{"formula": "interstitial H in loosely packed, low-density amorphous InGaZnO4 (5.24 g/cm³)", "case": "sample mean", "xc": "HISS + transition-state theory with r2SCAN prefactors", "remark": "a learned potential made the glass; the activation energy is too high, to judge by measurements", "log₁₀(D / cm² s⁻¹) in charge state +1 at 100 °C": -20.0, "log₁₀(D / cm² s⁻¹) in charge state +1 at 200 °C": -16.1, "log₁₀(D / cm² s⁻¹) in charge state +1 at 300 °C": -13.5, "log₁₀(D / cm² s⁻¹) in charge state +1 at 400 °C": -11.8}